DFT results

Task: estimate the r2SCAN meta-GGA result for Ca₂RuAlO₆ [Fm-3m, #225] (remark: not the ground state).
Answer: total magnetic moment per atom 0.30 Bohr magnetons per atom